Simulation summary

Q: What does DFT-r2SCAN give for a Si dangling bond (backed by three Si, a model of the Pb1 centre) near the interface of SiO2/Si(001) interface (model 2) (1.1 Å into the Si from interface 2, total charge +1, reaction: Si-H + H in a bond of the channel → bare Si + H2) (remark: one path at one site in one model; the same calculation in HSE06 missed its lab check)?
A: The energy of the initial state relative to the neutral dangling bond alone, H2 in the gas and a hole at the valence edge of Si is -0.06 eV, the energy of the transition state relative to the neutral dangling bond alone, H2 in the gas and a hole at the valence edge of Si is 0.81 eV and the energy of the final state relative to the neutral dangling bond alone, H2 in the gas and a hole at the valence edge of Si is 0.30 eV.